First-principles data

Within HSEsol, Tl2ReCl2Br4 in C2/m (remark: not the ground state) is found to have a largest spin moment on one atom of 2.590 μB.
Within r2SCAN+rVV10, a free-standing 2D crystal of Cu2MoSe4 in P-42m (2-layer) is found to have an electron affinity of 4.42 eV.
Within PBEsol, a platinum substitutional on silver in AuAg2 in I4/mmm (1/18 substitution) (remark: doubtful) is found to have a substitution energy of -0.08 eV.
Mo4Rh8Co3Ni in Cm was studied in r²SCAN, where its mean distance from Co to its 12 nearest neighbours equals 2.657 Å and its mean distance from Ni to its 12 nearest neighbours equals 2.658 Å.
Within HSEsol, a lanthanum substitutional on barium in BaCd2 in Imma (1/8 substitution) is found to have a density of states within about 0.4 eV of the Fermi level of 0.659 states/eV per atom.
An antimony substitutional on tellurium (next to 4 Hg) in HgZnTe2 in P3m1 (1/16 substitution) was studied in vdW-DF3-opt1 (remark: doubtful: it includes the strain energy of another functional's geometry), where its substitution energy equals 0.62 eV.
Si substituting for Al in YbAl2 in Fd-3m (1 in 16) was studied in r²SCAN, where its lattice constant a equals 7.795 Å, its mean distance from the doped site to its 6 nearest neighbours equals 2.764 Å and its change in volume per atom equals -1.153 %.
Within r²SCAN, antiperovskite Sr3SnO in Pm-3m is found to have a bulk modulus of 49 GPa.
A germanium substitutional on silicon in LaMo2Si2C in P4/mmm (1/8 substitution) was studied in HSE06, where its density of states within about 0.4 eV of the Fermi level equals 0.343 states/eV per atom.
Within rev-vdW-DF2, the (1 0 0) facet of CaAu2GaAl in P4/nmm (slab thickness = 8.6 Å) is found to have a calculated band gap of 0.00 eV.
Ca2HFCl2 in P-4m2 was studied in HSE06+D3(BJ), where its elastic constant C44 equals 38.54 GPa, its Poisson's ratio (Hill average) equals 0.260, its longitudinal speed of sound in a polycrystal equals 5.884 km/s, its transverse speed of sound in a polycrystal equals 3.351 km/s and its elastic Debye temperature equals 437.4 K.
Within r²SCAN, the (1 1 0) facet of Ag4Al in I4/m (slab thickness = 9.0 Å) is found to have a mean distance to the nearest neighbour of 2.746 Å, a distance between the film's outermost nuclei of 7.809 Å and a shortest distance between two atoms of 2.699 Å.
A platinum substitutional on calcium in CaO (1/16 substitution) was studied in TASK, where its net spin moment of the cell equals 2 μB and its largest spin moment on one atom equals 1.369 μB.
Ta2V2Si4AsP3 in I4mm was studied in SevenNet-0 (machine-learned potential), where its shear modulus (Hill average) equals 38.62 GPa, its Young's modulus (Hill average) equals 107.5 GPa, its highest zone-centre vibration of the computed cell equals 440.6 cm⁻¹, its energy of mixing from TaVSi2As2 and TaVSi2P2 in the P4mm structure equals 30.94 meV/atom, its Poisson's ratio (Hill average) equals 0.392 and its longitudinal speed of sound in a polycrystal equals 5.553 km/s.
Within r2SCAN+rVV10, a free-standing 2D crystal of GeO in Imm2 (2-layer) is found to have a mean electron mass of 2.92 electron masses.
A neutral gallium self-interstitial in Ga4NP2As in P3m1 (vs. pure elements, 32 atoms/cell) was studied in vdW-DF3-opt2 (remark: doubtful: it includes the strain energy of another functional's geometry), where its defect formation energy equals 1.17 eV.